formula & case & functional & remark & min. hopping barrier (single hop), H moving among metals, charge state -1 [eV] \\
\hline
H interstitial in low-density amorphous InGaZnO$_4$ (5.24 g/cm³) & averaged over 4 sites, each with 1 Ga neighbours & HSE06 hybrid DFT & a learned potential made the glass; not checked against measurements; in r2SCAN it would probably ionise first at some sites & 0.72 \\